Calculated properties

Within r2SCAN, hexagonal CdCePd [#189] is found to have a plasma frequency of 3.05 eV, a root-mean-square Fermi velocity of 3.07 ×10⁵ m/s, a figure of merit ρ_0λ of 17.9 ×10⁻¹⁶ Ω m², a minimum plasma frequency of 2.75 eV, a ħω_p (max) of 3.57 eV and an electrical resistivity times electron mean free path (ρ·λ) for transport along the best axis of 12.3 ×10⁻¹⁶ Ω m².
Within r2SCAN, tetragonal B2InRh5Zr2 [#127] is found to have a plasma frequency of 3.90 eV, a root-mean-square Fermi velocity of 4.48 ×10⁵ m/s, a figure of merit ρ_0λ of 15.8 ×10⁻¹⁶ Ω m², a minimum plasma frequency of 1.86 eV, a ħω_p (max) of 6.21 eV and an electrical resistivity times electron mean free path (ρ·λ) for transport along the best axis of 6.56 ×10⁻¹⁶ Ω m².
Within r²SCAN+rVV10, orthorhombic BaSe3Ti [#36] is found to have a plasma frequency of 0.63 eV, a root-mean-square Fermi velocity of 2.76 ×10⁵ m/s, a figure of merit ρ_0λ of 357 ×10⁻¹⁶ Ω m², a minimum plasma frequency of 0.56 eV, a ħω_p (max) of 0.74 eV and an electrical resistivity times electron mean free path (ρ·λ) for transport along the best axis of 268 ×10⁻¹⁶ Ω m².
Within r2SCAN, tetragonal CuGa3La [#107] is found to have a plasma frequency of 4.72 eV, a root-mean-square Fermi velocity of 7.24 ×10⁵ m/s, a figure of merit ρ_0λ of 17.4 ×10⁻¹⁶ Ω m², a minimum plasma frequency of 3.97 eV, a ħω_p (max) of 5.06 eV and an electrical resistivity times electron mean free path (ρ·λ) for transport along the best axis of 15.9 ×10⁻¹⁶ Ω m².
Within r2SCAN, orthorhombic Ag8Au4Bi [#25] is found to have a plasma frequency of 6.00 eV, a root-mean-square Fermi velocity of 9.95 ×10⁵ m/s, a figure of merit ρ_0λ of 14.2 ×10⁻¹⁶ Ω m², a minimum plasma frequency of 4.60 eV, a ħω_p (max) of 7.06 eV and an electrical resistivity times electron mean free path (ρ·λ) for transport along the best axis of 9.93 ×10⁻¹⁶ Ω m².
tetragonal Nb2RuV [#123] was studied in r2SCAN, where its plasma frequency equals 5.41 eV, its root-mean-square Fermi velocity equals 5.67 ×10⁵ m/s, its figure of merit ρ_0λ equals 10.2 ×10⁻¹⁶ Ω m², its minimum plasma frequency equals 5.14 eV, its ħω_p (max) equals 5.54 eV and its electrical resistivity times electron mean free path (ρ·λ) for transport along the best axis equals 9.76 ×10⁻¹⁶ Ω m².
Within r²SCAN+U, BiPuO4 [I41/amd] is found to have a plasma frequency of 2.25 eV, a root-mean-square Fermi velocity of 3.17 ×10⁵ m/s, a figure of merit ρ_0λ of 31.8 ×10⁻¹⁶ Ω m², a minimum plasma frequency of 1.44 eV, a ħω_p (max) of 2.56 eV and an electrical resistivity times electron mean free path (ρ·λ) for transport along the best axis of 24.2 ×10⁻¹⁶ Ω m².
Within r2SCAN, Y2Ag2Si3 [Cmcm] is found to have a plasma frequency of 2.83 eV, a root-mean-square Fermi velocity of 4.89 ×10⁵ m/s, a figure of merit ρ_0λ of 32.7 ×10⁻¹⁶ Ω m², a minimum plasma frequency of 1.97 eV, a ħω_p (max) of 3.19 eV and an electrical resistivity times electron mean free path (ρ·λ) for transport along the best axis of 26.0 ×10⁻¹⁶ Ω m².
tetragonal AgCuZr4 [#123] was studied in r2SCAN, where its plasma frequency equals 3.16 eV, its root-mean-square Fermi velocity equals 3.70 ×10⁵ m/s, its figure of merit ρ_0λ equals 19.9 ×10⁻¹⁶ Ω m², its minimum plasma frequency equals 2.79 eV, its ħω_p (max) equals 3.33 eV and its electrical resistivity times electron mean free path (ρ·λ) for transport along the best axis equals 17.1 ×10⁻¹⁶ Ω m².
trigonal AgAl4Zn7 [#164] was studied in r2SCAN, where its plasma frequency equals 7.75 eV, its root-mean-square Fermi velocity equals 11.3 ×10⁵ m/s, its figure of merit ρ_0λ equals 9.90 ×10⁻¹⁶ Ω m², its minimum plasma frequency equals 6.25 eV, its ħω_p (max) equals 8.40 eV and its electrical resistivity times electron mean free path (ρ·λ) for transport along the best axis equals 8.55 ×10⁻¹⁶ Ω m².
rhombohedral PuScSe2 [#166] was studied in r2SCAN, where its plasma frequency equals 3.06 eV, its root-mean-square Fermi velocity equals 2.85 ×10⁵ m/s, its figure of merit ρ_0λ equals 20.2 ×10⁻¹⁶ Ω m², its minimum plasma frequency equals 2.33 eV, its ħω_p (max) equals 3.36 eV and its electrical resistivity times electron mean free path (ρ·λ) for transport along the best axis equals 17.1 ×10⁻¹⁶ Ω m².
orthorhombic InRu6Ti5 [#71] was studied in r2SCAN, where its plasma frequency equals 3.45 eV, its root-mean-square Fermi velocity equals 5.18 ×10⁵ m/s, its figure of merit ρ_0λ equals 23.0 ×10⁻¹⁶ Ω m², its minimum plasma frequency equals 3.22 eV, its ħω_p (max) equals 3.73 eV and its electrical resistivity times electron mean free path (ρ·λ) for transport along the best axis equals 20.0 ×10⁻¹⁶ Ω m².
YSc2MgPd4 [R-3m] was studied in r2SCAN, where its plasma frequency equals 5.37 eV, its root-mean-square Fermi velocity equals 5.91 ×10⁵ m/s, its figure of merit ρ_0λ equals 10.5 ×10⁻¹⁶ Ω m², its minimum plasma frequency equals 5.32 eV, its ħω_p (max) equals 5.47 eV and its electrical resistivity times electron mean free path (ρ·λ) for transport along the best axis equals 10.3 ×10⁻¹⁶ Ω m².
Within r2SCAN, Mg2Zr2Zn [I4/mmm] is found to have a plasma frequency of 3.48 eV, a root-mean-square Fermi velocity of 3.99 ×10⁵ m/s, a figure of merit ρ_0λ of 17.8 ×10⁻¹⁶ Ω m², a minimum plasma frequency of 1.70 eV, a ħω_p (max) of 4.09 eV and an electrical resistivity times electron mean free path (ρ·λ) for transport along the best axis of 12.8 ×10⁻¹⁶ Ω m².
tetragonal AlGe2Y [#139] was studied in r2SCAN, where its plasma frequency equals 4.13 eV, its root-mean-square Fermi velocity equals 7.49 ×10⁵ m/s, its figure of merit ρ_0λ equals 23.1 ×10⁻¹⁶ Ω m², its minimum plasma frequency equals 2.53 eV, its ħω_p (max) equals 4.73 eV and its electrical resistivity times electron mean free path (ρ·λ) for transport along the best axis equals 18.4 ×10⁻¹⁶ Ω m².
tetragonal Cu2RuZn5 [#139] was studied in r2SCAN, where its plasma frequency equals 5.09 eV, its root-mean-square Fermi velocity equals 6.51 ×10⁵ m/s, its figure of merit ρ_0λ equals 13.2 ×10⁻¹⁶ Ω m², its minimum plasma frequency equals 4.14 eV, its ħω_p (max) equals 5.50 eV and its electrical resistivity times electron mean free path (ρ·λ) for transport along the best axis equals 11.2 ×10⁻¹⁶ Ω m².